a 2-atom In cluster on bare θ-TaN(0001), ending in Ta, lowest flat-lying form by GGA-PBEsol → shortest intracluster In–In distance 2.99 Å, shortest distance to a surface Ta atom 2.89 Å, net Bader charge of the cluster -0.11 e, Hirshfeld net spin population N↑ − N↓ of the cluster 0.0 Bohr magnetons, E_adh, frozen free-cluster reference (positive = bound) 5.49 eV